When PbCdSSe (space group R3m, #160) is calculated with rVV10, the lattice parameter a is 4.172 Å and the lattice constant c is 23.46 Å.